Simulation summary

We ran r²SCAN on Ti6NbAl5 in P2/m, monoclinic (applied [100]–[010] shear of +3%) and found that its average nearest-neighbor distance is 2.753 angstrom, its minimum distance from Al to its nearest neighbors is 2.747 angstrom and its longest center-to-vertex distance in the Al coordination polyhedron is 3.027 angstrom. We ran r²SCAN on Cu2Ga4AsPSe4 in C222, orthorhombic (using the Cu2Al4AsPSe4 cell parameters) and found that its average nearest-neighbor distance is 2.384 angstrom and its avg. NN distance at the Ga site (4 neighbors) is 2.422 angstrom. When InGa6As3Sb4 in R3m, rhombohedral (-3% biaxial strain in (0001), no Poisson relaxation) is calculated with r²SCAN, the average nearest-neighbor distance is 2.519 angstrom, the minimum distance from Ga to its nearest neighbors is 2.427 angstrom and the longest center-to-vertex distance in the Ga coordination polyhedron is 2.629 angstrom. When GaAl6P7 in R3m, rhombohedral (using the InAl6P7 cell parameters) is calculated with r²SCAN, the average nearest-neighbor distance is 2.395 angstrom and the avg. NN distance at the Ga site (4 neighbors) is 2.396 angstrom. When Nb2Ti3V4 in P-3m1 (+2% biaxial strain in the (0001) plane, other dimensions held) is calculated with r²SCAN, the average nearest-neighbor distance is 2.361 angstrom, the minimum distance from V to its nearest neighbors is 2.133 angstrom and the longest center-to-vertex distance in the V coordination polyhedron is 2.880 angstrom. When Ti5Mo3C2N2 in C2, monoclinic (applied [100]–[010] shear of +4.5%) is calculated with r²SCAN, the average nearest-neighbor distance is 2.062 angstrom, the minimum distance from N to its nearest neighbors is 2.030 angstrom and the longest center-to-vertex distance in the N coordination polyhedron is 2.177 angstrom. We ran HSE on Mg2ZnBN3 in P6_3/mmc, hexagonal (-2.25% biaxial strain in (0001), no Poisson relaxation) and found that its average nearest-neighbor distance is 1.718 angstrom, its minimum distance from Mg to its nearest neighbors is 2.070 angstrom and its longest center-to-vertex distance in the Mg coordination polyhedron is 2.086 angstrom. When Ru9Pt in P-6m2 (+3.6% shear strain between [1-100] and [11-20]) is calculated with r²SCAN, the average nearest-neighbor distance is 2.621 angstrom, the minimum distance from Pt to its nearest neighbors is 2.673 angstrom and the longest center-to-vertex distance in the Pt coordination polyhedron is 2.784 angstrom.